Calculated properties

With PET-MAD-S 1.6+D3(BJ) (machine-learned potential), we obtain for Sr4MgZnSb4 (Cm, No. 8) an E_f of -1.08 eV per atom.